DFT results

| crystal | symmetry | functional | remark | result |
|---|---|---|---|---|
| SrCu | R-3m | r2SCAN+rVV10 | metallic, and in good metals electrons carry most of the heat | charge-carrier thermal conductivity LσT at 300 K calculated with r²SCAN 66 W m-1 K-1; K/μ 2.25; longitudinal sound velocity 3.19 km s⁻¹; vt 1.69 km s⁻¹; mean sound velocity vm 1.88 km s⁻¹; Debye temperature (ΘD) 179 K; minimum lattice thermal conductivity κ_min 0.37 W m-1 K-1 |
| Co7Ir | Fm-3m | r²SCAN | metallic, and in good metals electrons carry most of the heat | electronic thermal conductivity at 300 K from the Wiedemann–Franz law (PBEsol) 52 W m-1 K-1; K/μ 1.99; longitudinal sound velocity 5.68 km s⁻¹; vt 3.11 km s⁻¹; mean sound velocity vm 3.47 km s⁻¹; Debye temperature (ΘD) 458 K; minimum lattice thermal conductivity κ_min 1.3 W m-1 K-1 |
| Ag-Zn compound Ag5Zn | No. 123 | r²SCAN | metallic, and in good metals electrons carry most of the heat | electronic thermal conductivity LσT at 300 K (Wiedemann–Franz) 220 W m-1 K-1; K/μ 3.63; longitudinal sound velocity 3.78 km s⁻¹; vt 1.70 km s⁻¹; mean sound velocity vm 1.92 km s⁻¹; Debye temperature (ΘD) 223 K; minimum lattice thermal conductivity κ_min 0.61 W m-1 K-1 |
| scandium indium boride (Sc3InB4) | No. 47 | r²SCAN | metallic, and in good metals electrons carry most of the heat | electronic thermal conductivity LσT at 300 K (Wiedemann–Franz) 37 W m-1 K-1; K/μ 1.17; longitudinal sound velocity 7.74 km s⁻¹; vt 4.89 km s⁻¹; mean sound velocity vm 5.38 km s⁻¹; Debye temperature (ΘD) 684 K; minimum lattice thermal conductivity κ_min 1.8 W m-1 K-1 |